DFT results

Compound & Symmetry & Case & Functional & Result \\
\hline
V4Co5Bi5 & I-4 & on the lattice of V4Co5Sb5 & r²SCAN & average nearest-neighbor distance 2.374 Å; average distance from the Bi site to its first coordination shell 2.713 Å \\
Co$_4$Nb$_3$TaP$_4$ & Pm & applied [100]–[001] shear of +2.25% & r²SCAN & average nearest-neighbor distance 2.337 Å; shortest Nb nearest-neighbour distance 2.526 Å; longest Nb–neighbour distance in the first coordination sphere 3.003 Å \\
Ge$_2$Sn$_4$Se$_5$Te & P3m1 & applied [1$\bar{1}$00]–[11$\bar{2}$0] shear of +4.5% & r²SCAN & average nearest-neighbor distance 2.790 Å; shortest Te nearest-neighbour distance 2.816 Å; longest Te–neighbour distance in the first coordination sphere 3.406 Å \\
6R-tantalum disulfide & - & applied [11$\bar{2}$0]–[0001] shear of +1.2% & r²SCAN+D3(BJ) & average nearest-neighbor distance 2.463 Å; shortest Ta nearest-neighbour distance 2.459 Å; longest Ta–neighbour distance in the first coordination sphere 2.473 Å \\